Q: What does HSE06 on r²SCAN geometries give for an In atom (bonded to 5 O and 1 H; to 6 O without the defect; 2.11 Å from the defect) at an O vacancy holding one H (charge +1; as H on metal; the missing O was bonded to 2 In and 1 Zn; nearest metals In at 1.7 Å, In at 2.4 Å, Ga at 3.1 Å, Zn at 3.3 Å and In at 3.6 Å) in amorphous InGaZnO4 of low density (4.75 g/cm³) (remark: such values missed their lab check, which had only other elements; a learned potential made the glass)?
A: The C_Q (e²qQ/h) of ¹¹⁵In is 212 MHz.

Task: estimate the HSE06//r²SCAN+rVV10 result for the removal of one surface atom as CF4(g) on F/diamond(100), coverage 19.8 F nm⁻², adsorbed on the clean 2×1 reconstruction with symmetric dimers (simulation cell with a 1.01 nm² cross-section parallel to the surface) (remark: not checked against measurements; a rebuilt layer, which a real surface needn't reach; an upper bound; r2SCAN+rVV10's magnetism here may be an artefact; this coverage is unstable against its neighbours, or a lower structure was missed).
Answer: removal energy at the easiest site found, with any ligands taken from the surface -1.39 eV

Q: What does r²SCAN ΔSCF on r²SCAN+rVV10 geometries give for a C atom (in C16H42N4Zr; bonded to 3 H and C; one of 8 alike) of reacted Zr(NEt2)4 (turned into C16H42N4Zr (with H2 from the slab, on O)) on hydroxylated α-cristobalite SiO₂(101) (single silanols, 4.9 OH/nm²) (adsorbed at a surface density of 0.61 × 10¹⁴ per cm²) (remark: not checked against measurements; other products may be lower)?
A: The core-level C 1s binding-energy shift (relative to C bonded to 3 H and C in gaseous Zr(NEt2)4) is 0.76 eV, the initial-state part of the C 1s shift (relative to C bonded to 3 H and C in gaseous Zr(NEt2)4) is 1.23 eV and the final-state (screening) part of the C 1s shift (relative to C bonded to 3 H and C in gaseous Zr(NEt2)4) is -0.47 eV.

Q: What does r²SCAN give for a F interstitial next to N-site P (Fᵢ–P_N) in GaN (gallium nitride) (charge +3, atom: Ga with 2 N at 1.83 to 1.85 Å and 1 P at 2.15 Å, 2.2 Å from the defect)?
A: The ground-state q_Bader(Ga) is 1.27 e and the shift in the QTAIM atomic charge of Ga from its value in the defect-free crystal is -0.34 e.